First-principles data

Q: What does r²SCAN+rVV10 give for the etch step H(g) → H (on the site's neighbour Si), with the surface's Ge-Si parted (the first reaction of H• near the Ge-Si back bond of (*Si)2(*SiCl)GeCl) on (100)-oriented Si0.5Ge0.5 with a 2×1 surface whose dimer atoms each carry one Cl (near the site: one Si that starts bonded to Si at 2.34, Ge at 2.39, Ge at 2.40 and Ge at 2.40 Å, 1.22 nm² cell) (remark: one random arrangement of the alloy; the saddle may be that of another motion; so low a frequency is only rough)?
A: The lower bound on the magnitude of the TS imaginary frequency is 173 cm⁻¹.